1. Ag2PdF4 [I4/mmm]: DFT-r2SCAN effective mass of electrons in the (001) plane 0.75 m_e, effective electron mass in the c direction 1.1 m_e